Computed values

## Ni4Pt5 (I4/mmm)
r²SCAN results
states at Fermi level with spin-orbit coupling: 0.77 per eV per atom
cohesive energy with spin-orbit coupling: 4.96 eV/atom

## YZr₄N₄ (I4/m)
r²SCAN results
permittivity at 633 nm (ε1): -8.5
permittivity at 633 nm (ε2): 19

## Rb₂Cu₂PaTe₄ (C2/m)
r2SCAN+rVV10 results
nearest neighbours (Cu–Te): 2.63 Å
nearest neighbours (Pa–Te): 3.07 Å
nearest neighbours (Rb–Te): 3.58 Å

## Sr2SnGe2 (P4/mbm)
r²SCAN results
electrons per atom (filled shells, Ge 4p): 3.3
band centre from the Fermi level (filled shells, Ge 4p): -1.98 eV